Calculated properties

initial complex of Zn(C2H5)2 with AlI3 on the gas-phase ligand-exchange pathway to Zn(C2H5)I + Al(C2H5)I2, singlet by ωB97M-V//ωB97X-D3(BJ) (remark: not checked against measurements) => enthalpy at 298 K relative to the separated reactants -38.2 kJ/mol
I41/amd TiO2 (anatase) as a freestanding (101) slab 4 cation layers thick, 2×1 cell, with 2 × (O replaced by NH) on each face per 39 Å² cell by HSE06 on r2SCAN+rVV10 geometries (remark: this method missed its lab check; sensitive to the arrangement of H; the k-mesh can miss a band edge) => ionisation energy (from the bulk band edge, mean of both faces) 7.13 eV
bare beta-Si3N4 (0001), band of the torsion of CH3 bonded to C (mixed with the torsion of CH3 bonded to N; one mode per cell) at the reacting site after the step Hf(NEtMe)4 → Hf(NEtMe)3* + NEtMe*, 1.5 nm² cell by rev-vdW-DF2 (remark: not checked against measurements; the product may have lower forms; less sure, as it couples to atoms that were held) => infrared intensity (per cell, field normal to the surface) 1.1 km/mol
P42/nmc tetragonal ZrO2 containing 6.25% titanium on the metal sites, clamped to the polar phase's (001) plane at -2% biaxial strain, in its own lowest orientation, one quasi-random Zr30Ti2O64 cell by DFT (r2SCAN) (remark: not checked against measurements) => shortest edge of the pseudocubic cell 4.951 Å, middle edge of the pseudocubic cell 5.182 Å, longest edge of the pseudocubic cell 5.276 Å
reaction Ru(PhEt)* → Ru* + PhEt* on Ru(0001), PhEt: ethylbenzene by r2SCAN+rVV10//rev-vdW-DF2 (remark: the same calculation in rev-vdW-DF2 missed its lab check; DFT didn't follow the whole path) => activation barrier from the adsorbed reactant 0.79 eV
CO on Rh(111), 1.01 nm² cell by rev-vdW-DF2 => mean adsorption energy per adsorbate (negative if bound) (1.0 per nm²) -2.10 eV, mean adsorption energy per adsorbate (negative if bound) (4.0 per nm²) -2.07 eV, mean adsorption energy per adsorbate (negative if bound) (6.0 per nm²) -2.04 eV, mean adsorption energy per adsorbate (negative if bound) (7.9 per nm²) -2.01 eV, mean adsorption energy per adsorbate (negative if bound) (9.9 per nm²) -1.93 eV, mean adsorption energy per adsorbate (negative if bound) (11.9 per nm²) -1.88 eV
YAu2 [I4/mmm], r2SCAN structure by LAK => ballistic conductance per area (across the (001) plane) 0.511 ×10¹⁵ S/m², ballistic conductance per area (across the (100) plane) 0.438 ×10¹⁵ S/m², ballistic conductance per area (across the (110) plane) 0.451 ×10¹⁵ S/m², ballistic conductance per area (across the (101) plane) 0.463 ×10¹⁵ S/m², ballistic conductance per area (across the (111) plane) 0.461 ×10¹⁵ S/m²
the gas-phase dissociative electron attachment e⁻ + C2F5Cl → CF2ClCF2 + F⁻, parent molecule: chloropentafluoroethane by PBE0-D3(BJ)//ωB97X-D3(BJ) (remark: not checked against measurements) => thermochemical threshold energy at 0 K 1.90 eV
CoSi2 [Fm-3m], Sb on Co's site by DFT (r2SCAN) => relaxation volume (192-site supercell) 21.2 Å³, distance from the defect atom to the nearest Si atom 2.64 Å, Bader charge of the Sb defect atom -0.63 e
copper [Fm-3m], (111) cleavage with H occupying interstitial sites on the fracture plane, 18.09 H per nm² or 1 per primitive cell of the plane, neutral cell, cut between atomic planes 2.06 Å apart by DFT (r2SCAN) => rigid separation energy (at a rigid opening of 0.25 Å) 0.190 J/m², rigid separation energy (at a rigid opening of 0.45 Å) 0.486 J/m², rigid separation energy (at a rigid opening of 0.51 Å) 0.582 J/m², rigid separation energy (at a rigid opening of 0.65 Å) 0.802 J/m², rigid separation energy (at a rigid opening of 0.9 Å) 1.155 J/m², rigid separation energy (at a rigid opening of 1.4 Å) 1.630 J/m²
H-covered Si(001)-2×1, reaction Si2H6(g) + H* → SiH3* + SiH4(g) (exchange with a surface group; the two bonds swap partners) at a surface Ge atom next to Ge, 2.36 nm² cell by transition-state theory on ωB97M-V//r2SCAN+rVV10 (remark: not checked against measurements) => log10 of the rate constant of crossing the barrier in s⁻¹ (from the adsorbed state, 800 °C) 1.3, log10 of the rate constant of crossing the barrier in s⁻¹ (from the adsorbed state, 1000 °C) 3.2
Laves phase CsBi2, r2SCAN structure by r2SCAN+SOC + Boltzmann transport with a constant mean free path (remark: not checked against measurements; without dispersion, so weakly bound layers or chains may lie too far apart) => transverse orbital magnetoresistance Δρ/ρ (averaged over three axes, with field times mean free path at 100 T nm) 1.4 %, transverse orbital magnetoresistance Δρ/ρ (averaged over three axes, with field times mean free path at 1000 T nm) 49 %, longitudinal orbital magnetoresistance Δρ/ρ (averaged over three axes, with field times mean free path at 100 T nm) 1.5 %, longitudinal orbital magnetoresistance Δρ/ρ (averaged over three axes, with field times mean free path at 1000 T nm) 45 %
AsO2⁺ + Br + 2e⁻ channel in electron ionization of gaseous AsO2Br by CCSD(T)//ωB97X-D3(BJ) (remark: not checked against measurements) => thermochemical threshold energy at 0 K 12.78 eV
wurtzite AlN [P63mc], B on Al's site next to Ge on Al's site, in its lowest form at each charge by DFT (r2SCAN) (remark: its two charges lie on unlike sites or axes; not checked against measurements) => transition level above valence band (+1/-1) 3.86 eV, pressure coefficient of the transition level's height above the valence band (+1/-1) 40 meV/GPa, pressure coefficient of the transition level's depth below the conduction band (+1/-1) 2 meV/GPa
Hf5ZnSb3 [P6_3/mcm], r2SCAN structure by PBEsol + Boltzmann transport with a constant mean free path (remark: not checked against measurements) => transverse orbital magnetoresistance Δρ/ρ (averaged over three axes, with field times mean free path at 100 T nm) 4.5 %, transverse orbital magnetoresistance Δρ/ρ (averaged over three axes, with field times mean free path at 1000 T nm) 78 %, longitudinal orbital magnetoresistance Δρ/ρ (averaged over three axes, with field times mean free path at 100 T nm) 2.3 %, longitudinal orbital magnetoresistance Δρ/ρ (averaged over three axes, with field times mean free path at 1000 T nm) 28 %
alpha-quartz silicon dioxide [P3_221], interstitial carbon (C(i)), charge -1, spin 1/2, about C1 symmetry, nucleus: C with 1 O at 1.33 Å and 2 Si at 1.81 Å, part of the defect and with the most spin by hybrid DFT (HSE06) => isotropic ¹³C hyperfine coupling a 39.5 MHz, axial ¹³C hyperfine coupling b (A∥ = a + 2b) 55.6 MHz, net spin on the atom (in its Voronoi cell) 0.612 electrons, net s spin on the atom (in its PAW sphere) 0.016 electrons, net p spin on the atom (in its PAW sphere) 0.289 electrons
Cu3Al [Pmmn], with the a axis shorter than b by DFT (r2SCAN) (remark: not checked against measurements) => bulk ballistic conductance per area at 300 K (along [010]) 0.942 ×10¹⁵ S/m²
the reaction CH3CHNCH3* → CH3CNCH3* + H* on Al-terminated θ-CuAl2(001) by r2SCAN+rVV10//rev-vdW-DF2 (remark: not checked against measurements) => reaction energy (each species adsorbed separately) 0.98 eV
monoclinic hafnium dioxide [P2_1/c], beryllium-for-hafnium substitution (Be(Hf)), charge -2, atom: O with 1 Be at 1.53 Å and 2 Hf at 2.05 to 2.11 Å, 1.5 Å from the defect by r2SCAN ΔSCF (remark: such values missed their lab check) => core-level O 1s binding-energy shift (relative to the same site in the perfect crystal) -0.25 eV, core-level O 1s binding-energy shift (relative to the mean over O's sites in the perfect crystal) -0.50 eV, initial-state part of the O 1s shift (relative to the same site in the perfect crystal) -0.57 eV, final-state (screening) part of the O 1s shift (relative to the same site in the perfect crystal) 0.32 eV
clean TiN(100), surface Ti atom (bonded to 5 N, and to C of the adsorbate; level with the adsorbate-free surface's top heavy atom) beside intact adsorbed acetylacetone (enol), coverage 0.86 per nm² by r2SCAN+rVV10 => shortest bond length Ti-N 2.12 Å, longest bond length Ti-N 2.16 Å, bond length Ti-C (to the adsorbate) 2.27 Å
the sublimation 1/2 Ga2Br6(s) → GaBr3(g), molecular crystal, space group P21/c, 2 formula units per primitive cell by rev-vdW-DF2 (remark: this method missed its lab check on differences between like compounds; probably too high, as the crystal has no thermal expansion or disorder; a very soft mode may overstate the entropy and pressure) => sublimation entropy at 298 K and 1 bar 175 J/(mol K)
the aqueous cleavage of the Hf-O bond of HfF3-OSi(OH)3 (a cluster model of a silicate of Hf) by HCl, 3 further explicit waters, etchant at 1 mol/L, its parts already together, a path on which the metal first binds the new group by LC-ωPBE-D3(BJ)/SMD//B3LYP-D4 (remark: this method missed its lab check; the change with temperature is unreliable; the metal has fewer neighbors than in many solids, so may react far more easily than its film; the metal may hold too few waters; ωB97M-V's barriers on metals are below measured ones; forms with a further bridge, which can be much lower, were left out) => log10 of the Eyring rate per bond in s⁻¹ (80 °C, 1 mol/L of preassociated etchant) 8.5
Al3Ta [I4/mmm], (103) surface, outer planes as cut: Ta/Al/Al/Al at depths of 0.0/0.6/1.1/1.7 Å, axes: 3.8 × 3.8 × 8.6 Å by rev-vdW-DF2 (remark: not checked against measurements) => surface energy (at mid-range chemical potentials) 3.0 J/m², surface energy (Al-poor limit) 2.9 J/m², surface energy (Al-rich limit) 3.2 J/m²
amorphous oxide with a metal composition of In:Ga:Zn = 1:1:4, O atom (bonded to 3 In and 1 Zn at 1.99 to 2.23 Å), defect-free, quenched sample 1 by r2SCAN with semicore states (remark: such values missed their lab check; a learned potential made the glass) => quadrupole coupling C_Q of ¹⁷O -2.04 MHz
amorphous oxide with a metal composition of In:Ga:Zn = 1:2:1, Ga atom (bonded to 4 O; 3.52 Å from the defect) at an O vacancy (charge 0; the missing O was bonded to 3 Ga; nearest metals Ga at 1.6 Å, Ga at 1.8 Å, Ga at 2.4 Å, Zn at 2.7 Å and Ga at 3.5 Å) by LAK on r2SCAN geometries (remark: such values missed their lab check; a learned potential made the glass) => quadrupole coupling C_Q of ⁷¹Ga -16.7 MHz
low-density non-crystalline InGaZnO4 (mass density 5.24 g/cm³), O atom (neighbours Zn at 1.95 Å (which has 4 O), In at 2.05 Å (5 O), In at 2.07 Å (5 O)), defect-free, quenched sample 1, 1 eV broadening, energy scale calibrated to ZnO's measured peak by r2SCAN with a full core hole (remark: such values missed their lab check; a learned potential made the glass) => onset of the O K-edge absorption (where the cross-section reaches 0.25 Mb) 531.39 eV, centroid of the O K-edge absorption (over 528 to 548 eV) 538.18 eV, peak energy of the O K-edge absorption (1st of 3 peaks) 532.8 eV, peak energy of the O K-edge absorption (2nd of 3 peaks) 536.0 eV, peak energy of the O K-edge absorption (3rd of 3 peaks) 539.0 eV
bimolecular gas-phase exchange AlF3 + AlCl3 → AlClF2 + AlCl2F by collision-limit rate theory on PW6B95-D3(BJ)//ωB97X-D3(BJ) (remark: not checked against measurements; no saddle was found, and the real rate may be far lower; the pair may be trapped as a complex) => log10 of an upper bound on the rate constant in cm³ molecule⁻¹ s⁻¹ (100 °C, high-pressure limit) -9.5, log10 of an upper bound on the rate constant in cm³ molecule⁻¹ s⁻¹ (200 °C, high-pressure limit) -9.5, log10 of an upper bound on the rate constant in cm³ molecule⁻¹ s⁻¹ (300 °C, high-pressure limit) -9.5, log10 of an upper bound on the rate constant in cm³ molecule⁻¹ s⁻¹ (400 °C, high-pressure limit) -9.4
Si36F8O68 model of FSG (SiOF) containing 7 atom % F, reaction Si-O + H2 → Si-H + H-O of one molecule with one Si-O bond, at one 1.62 Å bond picked as typical, with the attacked Si bonded to 4 O, and the leaving O to 2 Si at an angle of 142° to the bond, in the product by r2SCAN+rVV10 (remark: the glass is a bond-switching model) => Bader charge of the attacked Si 3.12 e, Bader charge of the leaving O -1.49 e, Bader charge of the molecule's attacking H -0.65 e, Bader charge of the transferred H 0.68 e
parallel-plate capacitor of wurtzite-type Al0.67Sc0.33N(0001) with both Al(111) plates grounded, 12 cation planes thick, ordered alloy with zigzag chains of the rarer cation, fcc Al strained to fit the film, abrupt single-domain model, planes counted from the interface that the polarization points away from by r2SCAN+rVV10 (remark: not checked against measurements; an electrode reconstructed) => density of states at the Fermi level in cation plane 7 5.4e-06 per eV per cation, density of states at the Fermi level in cation plane 8 2.9e-05 per eV per cation, density of states at the Fermi level in cation plane 9 0.00019 per eV per cation, density of states at the Fermi level in cation plane 10 0.0012 per eV per cation, density of states at the Fermi level in cation plane 11 0.0082 per eV per cation, density of states at the Fermi level in cation plane 12 0.067 per eV per cation
hydroxylated ZrO2(-111) in the monoclinic phase, with 4.5 bridging OH/nm², reaction O-H* + Hf(NEtMe)4 → O-Hf(NEtMe)3* + HNEtMe (Hf(NEtMe)4 = tetrakis(ethylmethylamido)hafnium), 1.33 nm² cell by rev-vdW-DF2//r2SCAN+rVV10 (remark: r2SCAN+rVV10 missed its lab check on barriers; includes a rearrangement of the surface) => activation barrier (from the adsorbed state) 0.28 eV
alpha-germanium monoselenide, interstitial carbon (C(i)) by r2SCAN+rVV10 => distance from the C atom to its nearest neighbour, Se (charge +2) 1.94 Å, distance from the C atom to its nearest neighbour, Se (charge +1) 1.94 Å, distance from the C atom to its nearest neighbour, Se (charge 0) 1.94 Å, distance from the C atom to its nearest neighbour, Se (charge -1) 1.91 Å, distance from the C atom to its nearest neighbour, Se (charge -2) 1.93 Å
SiHF3(ads) → SiF3(ads) + H(ads) on Ti5Si3(0001) with mixed Si/Ti termination by harmonic transition-state theory on RPBE//rev-vdW-DF2 (remark: its magnetic state may differ from rev-vdW-DF2's; the program warned about an electronic state; the barrier may be too low, as DFT didn't follow the whole path; it probably has a faster way to split) => log10 of the backward rate constant in s⁻¹ (300 °C, per site at unit coverages) 1.9, log10 of the reaction probability per collision from the gas (300 °C) 0.0